When V5Al [No. 12] is calculated with SCAN, the electronic density of states near the Fermi level (within about 0.2 eV) is 1.225 states/eV per atom.

When Au2CuPbTe4 [No. 121] is calculated with optB88-vdW, the electronic density of states near the Fermi level (within about 0.2 eV) is 0.513 states/eV per atom.